DFT results

## Mg at the coincidence interface of Ru(0001) with Ta-terminated WC-type TaN(0001), one solute atom per 1.01 nm², matched at 16:13 surface cells, rotated by 13.9°, TaN strained by 2.2% and 2.2%
r²SCAN results
remark: not checked against measurements; an idealized interface, with no sites tried inside the TaN
segregation energy from a substitutional site in bulk Ru (negative if bound) (most stable site): -0.37 eV

## F at the coincidence interface of Ru(0001) with N-terminated TiN(111), substituting for Ru 1.5 Å from the interface plane, one solute atom per 1.01 nm², matched at 16:13 surface cells, rotated by 13.9°, TiN strained by 0.3% and 0.3%
r²SCAN results
remark: not checked against measurements; an idealized interface, with no sites tried inside the TiN
segregation energy from a substitutional site in bulk Ru (negative if bound): -2.37 eV

## P segregated to the coincidence interface between Ru(0001) and N-terminated wurtzite AlN(000-1), one impurity atom per 0.76 nm², near-coincidence match of 4:3 surface cells, in-plane rotation 30°, misfit accommodated by straining AlN 0.5% and 0.5%
RPBE results
remark: not checked against measurements; an idealized interface, with no sites tried inside the AlN
segregation energy from a substitutional site in bulk Ru (negative if bound) (most stable site): -1.70 eV

## Ge at the Σ7 (0001) twist grain boundary in hcp Ru, solute swapped for a Ru atom 3.2 Å from the plane of the boundary, one per 1.33 nm² of boundary area
r²SCAN results
remark: this method missed its lab check
segregation energy from a substitutional site in bulk Ru (negative if bound): 0.11 eV

## Pd at the coincidence interface of Ru(0001) with bcc Ta(110), 0.76 nm² of interface per solute atom, supercell with 6:5 surface cells, rotation angle 19.5°, in-plane strains in Ta of 0.2% and -1.8%
RPBE results
remark: not checked against measurements; an idealized interface, with no sites tried inside the Ta
segregation energy from a substitutional site in bulk Ru (negative if bound) (most stable site): -0.47 eV